Simulation summary

Compound, Symmetry, System, Functional, Result
K₂PbCd₂Te₄, "C2/m, monoclinic", -1% [100] uniaxial strain, DFT-PBEsol, volume 34 A^3/atom
NiCu₅, "Cmmm, orthorhombic", -, DFT-r2SCAN, first-shell Ni bond distance (max.) 2.518 Å